Computed values

rev-vdW-DF2 gives Ti(HBr)(NH)Br3 adsorbed on N/Ti-terminated TiN(100) a nearest surface N distance from adsorbate Ti of 2.00 Å, a shortest titanium-titanium bond from adsorbate to surface of 2.84 Å, a nearest surface Ti distance from adsorbate Br of 2.65 Å, a nearest surface Ti distance from adsorbate N of 1.99 Å, a maximum Ti–Br bond distance in the adsorbate of 3.02 Å and a d_Br–H of the adsorbed species of 1.44 Å.

ωB97M-V//ωB97X-D3(BJ) gives the reaction SnF₂Br₂(g) + e⁻ → SnF₂Br⁺(g) + Br⁻(g) + e⁻ (remark: not checked against measurements) a thermochemical threshold Eth(0 K) of 9.00 eV.

r²SCAN ΔSCF on r²SCAN+rVV10 geometries predicts that a C atom (in C4H12NSi; bonded to 3 H and N; one of 2 alike) of reacted SiMe2(NMe2)2 (split into C4H12NSi (on Al and N) and C2H6N (on Al)) on pristine AlN (101̄0) facet (coverage 1.08 × 10¹⁴ cm⁻²) (remark: not checked against measurements; other products may be lower) has a C 1s core-electron binding energy shift (ΔCEBE) from C with 3 H and one N as bonded neighbors in an isolated Me2Si(NMe2)2 molecule of -0.07 eV, an initial-state term of the carbon 1s core-level shift (CLS), taking carbon bonded to 3 H and N in an isolated (CH₃)₂Si[N(CH₃)₂]₂ molecule as zero of 1.24 eV and a C 1s final-state shift referenced to C bonded to 3 H and N in the free Me2Si(NMe2)2 molecule of -1.31 eV.

r²SCAN+rVV10//rev-vdW-DF2 predicts that RuH(PF₂)₂(PF₃)* dissociation into RuH(PF₂)₂* and PF₃* on Ru(0001) (remark: the same calculation in rev-vdW-DF2 missed its lab check; only an estimate, as no saddle converged) has an activation energy (Ea) relative to the adsorbed reactant state of 1.36 eV.

ωB97X-D3(BJ) predicts that gaseous GaMe3⁻ (doublet, anion of: trimethylgallium (TMGa)) (remark: the ion is at best metastable) has a ZPE correction of 2.852 eV.

rev-vdW-DF2 gives RhO(cod) adsorbed on Rh(211) (cod: 1,5-cyclooctadiene) a net Bader charge of the adsorbate of -0.29 e, a work function shift on adsorption at 1 adsorbate per 1.78 nm² of -0.64 eV and a maximum harmonic vibrational wavenumber of the adsorbate of 3020 cm⁻¹.

r²SCAN+rVV10//rev-vdW-DF2 gives cyclo[CH2CH2CH2CHCH] adsorbed on Mo/Si-terminated tetragonal MoSi2(110) (remark: the same calculation in rev-vdW-DF2 missed its lab check) an E_ads (negative if bound) of -1.33 eV and an E_f (vs. CH₄(g), H₂(g)) of 4.10 eV.

r²SCAN+rVV10 on rescaled r²SCAN geometries predicts that He trapped at a vacancy of Ti in TiSi2 (Fddd) (He next to 10 Si and 4 Ti) (remark: not checked against measurements) has a binding energy of interstitial helium to the vacancy excluding ZPE (positive for attraction) of 2.78 eV and an Eb(He–vacancy) for interstitial He (positive = bound, incl. r²SCAN ZPE) of 2.79 eV.